When Ag in Fm-3m (in shear on (111) along [-1-12], other stresses relaxed) is calculated with r2SCAN (remark: not checked against measurements; approximate; only a few wavevectors were tested), the ideal strength (true stress, limited by elastic instability) is 3.22 GPa and the shear strain (engineering) at the first loss of stability is 12.8 %.